crystal; space group; system; method; relative change in the (001) interplanar spacing [%]
Ti₂Pt₂SiGe; P4̄m2; ε_biax = +1.6% in the (001) plane; GGA-PBE; -1.877
Sr₃Hf₂ZrO₉; P4/mmm; ε_biax = -3% in the (001) plane; r²SCAN; 1.450
L10 FePt; P4/mmm; +0.5% biaxial strain in the (001) plane; DFT-LDA; -0.501
Ti2HfCN2; I4mm; -1.2% biaxial strain in the (001) plane; GGA-PBEsol; 0.551
Cu₄O₃; I4₁/amd; ε_biax = -1.5% in the (001) plane; GGA-PBE; 1.544
Sr₂TiNbO₆; P4/mmm; ε_biax = +3% in the (001) plane; GGA-PBE; -1.570
indium(III) sulfide; I4₁/amd; ε_biax = -1% in the (001) plane; DFT-LDA; 1.347
Ba2ZrS4; I4/mmm; +0.5% biaxial strain in the (001) plane; GGA-PBEsol; -0.271
La2Bi; I4/mmm; +0.75% biaxial strain in the (001) plane; GGA-PBEsol; -0.471
t-hafnia; -; ε_biax = -3.6% in the (001) plane; GGA-PBEsol; 1.992
In₂AsN; P4̄m2; ε_biax = -3% in the (001) plane; r²SCAN; 3.944
tetragonal LaOCl; P4/nmm; +1.5% biaxial strain in the (001) plane; GGA-PBE; -1.799
Ba2AlTaO6; P4/mmm; -1% biaxial strain in the (001) plane; GGA-PBEsol; 0.938
FePt₂Ni₅; P4/mmm; ε_biax = +1.5% in the (001) plane; GGA-PBEsol; -1.824
TiHfCN; P4/mmm; ε_biax = +2% in the (001) plane; GGA-PBE; -0.755
LaMn2Ge2; I4/mmm; -4.5% biaxial strain in the (001) plane; GGA-PBE; 6.146
Ba₂TiSnO₆; P4/mmm; ε_biax = +1.5% in the (001) plane; GGA-PBE; -0.965
chalcopyrite CuGaSe2; I-42d; -0.75% biaxial strain in the (001) plane; DFT-LDA; 0.923
BaPbTi₂O₆; I4mm; ε_biax = -0.8% in the (001) plane; GGA-PBEsol; 1.802
Nb2SiC; P4/mmm; -2% biaxial strain in the (001) plane; GGA-PBE; 0.740
ReMn₅Pt₂; P4/mmm; ε_biax = -3% in the (001) plane; GGA-PBE; 2.375
Na₂Zn₂SiSe; P4mm; ε_biax = +1.5% in the (001) plane; GGA-PBEsol; -0.958
Fe4RhCo3; P4/mmm; -1.2% biaxial strain in the (001) plane; GGA-PBEsol; 1.645
Hf₂Ta₃Nb₂C₇; I4mm; ε_biax = +2% in the (001) plane; GGA-PBEsol; -0.688